First-principles data

(0001) face of beta-Si<sub>3</sub>N<sub>4</sub> bearing 6.0 NH<sub>2</sub> and 6.0 NH species per square nanometre, surface N atom (bonded to 2 Si, and to Zr of the adsorbate; 1.4 Å below the adsorbate-free surface's top heavy atom) beside the adsorbed product of the step N-ZrCl3* + NH3 → N-ZrCl2(NH2)* + HCl (earlier: ZrCl4 binds at N-H and loses Cl as HCl), adsorption density 0.67 nm⁻²
functional: r²SCAN on r²SCAN+rVV10 geometries
remark: the product may have lower forms
Bader charge on N in the ground state: -2.14 e
final-state partial charge on N from Bader analysis, including the charge of the core hole: -1.64 e

a-InGaZnO (In:Ga:Zn = 1:1:2), O atom (bonded to 3 In and 1 Zn; 3.89 Å from the defect) at interstitial H (charge -1; as a hydroxyl; nearest metals Zn at 2.3 Å, Zn at 2.4 Å, In at 2.5 Å, Zn at 2.8 Å and Zn at 3.1 Å)
functional: HSE06 on r²SCAN geometries
remark: such values missed their lab check; a learned potential made the glass; metals trap two of the electrons, and in HSE06 such forms are almost never as stable as charge +1
¹⁷O NMR quadrupolar coupling parameter C_Q: -3.06 MHz

Mg/Si co-substituted wurtzite AlN with cation-site fractions of 16.7% Mg and 16.7% Si, single-domain (0001) epitaxial film, 0% biaxial strain, alloy modeled by one Al<sub>32</sub>Mg<sub>8</sub>Si<sub>8</sub>N<sub>48</sub> SQS
functional: r²SCAN+rVV10
remark: this method missed its lab check
d<sub>33</sub>,f along the film normal: 4.16 pm/V

gas-phase dissociation GaCl3(C2H4)⁺ (in loosely held pieces) → GaCl2(C2H4)⁺ + Cl
functional: ωB97M-V//ωB97X-D3(BJ)
remark: not checked against measurements; DFT may falsely share the charge between the ion's pieces
dissociation energy at 0 K: 1.31 eV

gas-phase dissociative electron attachment e⁻ + InH2(NEt2) → InH(NEt2)⁻ + H
functional: ωB97M-V//ωB97X-D3(BJ)
remark: not checked against measurements
0 K thermochemical threshold energy: 1.41 eV

free-standing (101) slab of polar orthorhombic (Pca21) ZrO<sub>2</sub> with 8 cation layers, polar along c, each face carrying 3 H<sub>2</sub>O per 37 Å² surface cell
functional: r²SCAN+rVV10
remark: not checked against measurements; it may have no barrier to the lower form; only metastable
interlayer relaxation between cation layers 7 and 8 relative to the bulk (numbered from the positive polar surface): 2.7 %

α-cristobalite SiO2(101) with 4.9 single silanols per nm², reaction O-HfCl3* + H2O → O-HfCl2(OH)* + HCl (co-reactant's ligand exchange; following O-H* + HfCl4 → O-HfCl3* + HCl; the grafted Hf is bonded to one O and one OH of the surface), 1.63 nm² cell
functional: transition-state theory on RPBE//r²SCAN+rVV10
remark: r2SCAN+rVV10 missed its lab check on barriers; the products lie above the transition state
log₁₀ of the rate of crossing the barrier from the gas, per free site, in s⁻¹, at p = 1 Torr and T = 200 °C: -0.7
log₁₀ of the rate of crossing the barrier from the gas, per free site, in s⁻¹, at p = 1 Torr and T = 300 °C: 0.0
log₁₀ of the rate of crossing the barrier from the gas, per free site, in s⁻¹, at p = 1 Torr and T = 400 °C: 0.5
log10 k<sub>ads</sub>→TS (k in s⁻¹) at 100 °C: 3.3
log10 k<sub>ads</sub>→TS (k in s⁻¹) at 200 °C: 5.5
log10 k<sub>ads</sub>→TS (k in s⁻¹) at 300 °C: 7.0

the reaction SiF2I* → SiF2* + I* on Si-terminated C54-TiSi2(111)
functional: rev-vdW-DF2
TS Si···I distance (bond cleavage): 3.35 Å
ν‡ (magnitude of the imaginary frequency, fixed slab): 22 1/cm
q<sub>ads</sub>(TS), net Bader charge: -0.54 e
zero-point vibrational energy correction to the forward reaction barrier: -0.01 eV

amorphous ternary oxide containing indium and gallium in a mole ratio of 1 to 1, In atom (bonded to 6 O; 3.98 Å from the defect) at an O vacancy holding two H (charge 0; as two H on metals; the missing O was bonded to 1 In and 2 Ga; nearest metals Ga at 1.9 Å, Ga at 2.0 Å, In at 2.2 Å, In at 3.5 Å and Ga at 3.7 Å)
functional: LAK on r²SCAN geometries
remark: such values missed their lab check, which had only other elements; a learned potential made the glass
indium-115 quadrupolar coupling C_Q: -219 MHz

4H-silicon carbide, O dopant on a C site, Wyckoff position 2b, coordinated by 4 Si at an average distance of 1.88 Å, chemical potentials referenced to the elemental phases (Δμ<sub>i</sub> = 0)
functional: r²SCAN with HSE06 band edges
remark: not checked against measurements
defect formation energy at mid-gap: -1.33 eV
stable charge state q at midgap E<sub>F</sub>: 2 e

a-InGaZnO (In:Ga:Zn = 1:3:6), Zn atom (with a share of the trapped electrons; neighbours O at 1.99, 2.00 and 2.00 Å; nearest metal In at 2.59 Å; 4.65 Å from the defect) at interstitial H (charge -1; as a hydroxyl; nearest metals Zn at 2.4 Å, Zn at 2.7 Å, In at 2.7 Å, In at 2.7 Å and In at 2.8 Å)
functional: HSE06 ΔSCF on r²SCAN geometries
remark: not checked against measurements; a learned potential made the glass; metals trap two of the electrons, and in HSE06 such forms are almost never as stable as charge +1; includes a lasting rearrangement of the glass; without the cell's charged background, about 0.2 eV higher per unit of positive charge
Zn 2p chemical shift in binding energy, referenced to the average of all Zn sites in the defect-free film: 0.05 eV

tetragonal (P42/nmc) HfO2 with Al on 6.25% of the cation sites and compensating vacancies on 1.56% of the O sites, clamped to the polar phase's (111) plane at -3% biaxial strain, in its own lowest orientation, one quasi-random Hf30Al2O63 cell
functional: r²SCAN+rVV10
remark: the tetragonal cell is distorted, and is tetragonal only on average
effective coordination number of Al: 4.0
mean bond distance of Al to its bonded neighbours: 1.785 Å
effective coordination number of Hf: 6.5
mean bond distance of Hf to its bonded neighbours: 2.115 Å
effective coordination number of O: 3.2
mean bond distance of O to its bonded neighbours: 2.092 Å

hydroxylated α-Al<sub>2</sub>O<sub>3</sub>(0001) termination with 15.3 μ-OH/nm², Hf atom (bonded to 4 O, and to O of the surface) of intact adsorbed Hf(OEt)4, adsorption density 0.73 nm⁻²
functional: r²SCAN on r²SCAN+rVV10 geometries
Bader charge on Hf in the ground state: 2.60 e
final-state partial charge on Hf from Bader analysis, including the charge of the core hole: 2.73 e
Bader electron gain ΔN of the adsorbate in response to core ionization (overestimates the transferred charge): 0.16

gaseous iPr, name: isopropyl radical
functional: r²SCAN-D4//ωB97X-D3(BJ)
remark: not checked against measurements
vertical ionization energy: 7.78 eV

Cd + La system (two neutral atoms in free space), ΔE = E<sub>pair</sub> − ΣE_atom, lowest electronic state identified
functional: scalar-relativistic PBE0
remark: not checked against measurements
interatomic potential at 0.8 Å: 727.5 eV
interatomic potential at 0.9 Å: 455.4 eV
interatomic potential at 1 Å: 285.7 eV
interatomic potential at 1.1 Å: 182.5 eV
interatomic potential at 1.2 Å: 119.6 eV
interatomic potential at 1.3 Å: 80.42 eV

clean (110) surface of tungsten, reaction HfCp(OMe)3 → C8H13HfO3* + H* (by C-H scission; HfCp(OMe)3 = (cyclopentadienyl)trimethoxohafnium) at a full inhibitor layer of aniline (bound by aniline → C6H6N* + ½ H2; 2.0 per nm²), less one molecule per cell,, slab cell with a surface area of 1.48 nm²
functional: rev-vdW-DF2//r²SCAN+rVV10
remark: not checked against measurements
TS energy relative to separated reactants: -1.94 eV
energy barrier with respect to the adsorbed state: 0.60 eV
increase in TS energy caused by the inhibitor, relative to the uninhibited surface, each at its best site: 0.73 eV
reaction energy before product desorption, relative to the separated reactants: -2.98 eV

amorphous SiBCN containing 8 atomic percent hydrogen (modeled as Si<sub>28</sub>B<sub>24</sub>N<sub>54</sub>C<sub>8</sub>H<sub>10</sub>), one Kr atom, lowest-energy site in one cell, centered 3.1 Å from the nearest atom of the pristine glass, shortest contact Kr–H 3.17 Å
functional: rev-vdW-DF2 on r²SCAN+rVV10 geometries
remark: not checked against measurements; the glass is a bond-switching model; bonds of the glass change; counted from a lower form of the glass
E<sub>sol</sub> (vs. free gas, < 0 if bound): -0.26 eV

PO/NiAl(110) with mixed Al/Ni termination
functional: rev-vdW-DF2
net adsorbate charge (Bader partitioning of the electron density): -0.83 e
work function shift on adsorption at 1 adsorbate per 0.94 nm²: 0.27 eV
highest harmonic vibrational frequency of the adsorbate: 761 1/cm

TiN(111) bearing a full monolayer of O on the next N sites, one third of them capped with H, vs. amorphous HfO<sub>2</sub> at 6.7 OH/nm², initial uptake of tetrakis(dimethylamido)hafnium after the inhibitor (dimethylamino)trimethylsilane (100 Pa; a full layer wherever it stays), precursor partial pressure 10 Pa
functional: transition-state theory on r²SCAN+rVV10 (no better than guessing on published processes)
remark: this method missed its lab check on sticking probabilities; first steps on ideal surfaces, not a film's selectivity; one patch of a glass that a learned potential made; the limits are for a further step that takes 1 s or no time; this approach missed its lab check on selectivity; uptake on HfO2 is rough; uptake on oxidised TiN is rough
log₁₀ of uptake rate on oxidized TiN over HfO<sub>2</sub> (lower limit, 150 °C): 4.8
log₁₀ of uptake rate on oxidized TiN over HfO<sub>2</sub> (lower limit, 250 °C): 6.0
upper limit of log10 of the uptake rate on oxidised TiN over that on HfO<sub>2</sub> at 150 °C: 17.7
upper limit of log10 of the uptake rate on oxidised TiN over that on HfO<sub>2</sub> at 250 °C: 16.7

reactant complex of the gas-phase ligand exchange Cu(Me-amd) + Si2H6 → CuH + CH3NC(CH3)N(CH3)SiH2SiH3, singlet; Me-amd: N,N'-dimethylacetamidinate
functional: ωB97X-D3(BJ)
d(Si–N) for the bond formed by the reaction: 3.41 Å
Si-N MBO (bond formed on reaction): 0.07

P42/nmc-phase HfO<sub>2</sub> whose cation sites are 6.25% Gd and whose O sites are 1.56% vacant, the vacancies compensating the dopant, polar-phase (111) in-plane lattice, ε<sub>∥</sub> = 0%, this phase in its lowest-energy epitaxial orientation, single quasirandom Hf<sub>30</sub>Gd<sub>2</sub>O<sub>63</sub> supercell
functional: LDA
remark: the same calculation in r2SCAN+rVV10 missed its lab check; the tetragonal cell is distorted, and is tetragonal only on average
ε<sub>r</sub>^S (static, mean): 31.3
static relative permittivity perpendicular to the film plane, strain held fixed, 4-fold axis inclined about 55° to the normal: 29.2
lowest principal static dielectric constant at constant strain: 21.9
second-largest principal static permittivity at constant strain: 32.4
largest principal static ε<sub>r</sub> at constant strain: 39.7

gas-phase reaction Co(dmap)2 → Co(dmap) + dmap, dmap: 1-dimethylamino-2-propoxo
functional: ωB97M-V//PBE0-D3(BJ)
remark: not checked against measurements
BDE at 298 K: 477.0 kJ/mol
Gibbs free energy of reaction at 298 K and 1 bar: 403 kJ/mol
Gibbs free energy of reaction at 500 K and 1 bar: 352 kJ/mol
Gibbs free energy of reaction at 700 K and 1 bar: 302 kJ/mol

alpha-Ti in P63/mmc, Si on Ti's site next to a vacancy of Ti, in the lowest form on its migration path
functional: PBEsol
remark: a rival form or path lies close; this method missed its lab check
relaxation volume: -13.5 Å3

orthorhombic (Pca2_1) Hf<sub>0.5</sub>Zr<sub>0.5</sub>O<sub>2</sub>(001) ferroelectric capacitor with W(110) electrodes at zero bias, down-polarized monodomain film of 8 cation planes, chemically ordered, abrupt contacts, mismatch taken up by straining the bcc W, cubic fluorite as the zero of P, top contact with a complete La layer replacing the outermost cations and 1/2 O missing per cation replaced
functional: r²SCAN+rVV10
remark: not checked against measurements
out-of-plane zero-field polarization of the structure at the film center, relative to cubic fluorite: 53.1 μC/cm2
electric displacement field (D) at the film midplane: 52.2 μC/cm2
mid-film ε<sub>⊥</sub> (vs. bulk clamped to the film's in-plane lattice): 0.0 %
mean cation–anion relative polar displacement along the plane normal in the bulk: 0.29 Å